First-principles data

Ca5Si4B30 [Cmmm]
functional: r²SCAN
net moment: 0.00 μB per atom

orthorhombic Hf3UC4 [Cmmm], (100) surface
functional: RPBE
adsorption energy of N by RPBE: -0.85 eV

Hf3CoCu3Si2 [P-62m]
functional: r²SCAN+rVV10
density: 10.54 g/cm³
energy above competing phases: 103 meV/atom
cohesive energy: 5.71 eV/atom
states at Fermi level: 0.50 per eV per atom

KMo5SeS9 [P-1]
functional: revTPSS
volume: 23.5 Å³ per atom